Calculated properties

With a mean-field microkinetic model on rev-vdW-DF2 (worse than guessing on published processes), we obtain for thermal ALD Ru on Ru(0001), pulse sequence Ru3(CO)12 → HI → H2 (doses: 10 Pa for 2 s then 100 Pa for 10 s then 100 Pa for 10 s, with 5 s purges) (remark: this model missed its lab check; the model has no sink for the precursor's carbon, so any that stays limits growth; unlimited, CVD-like growth from an endless supply of gas) a net Ru atom uptake per ALD cycle at 100 °C of 1.7 atoms/nm².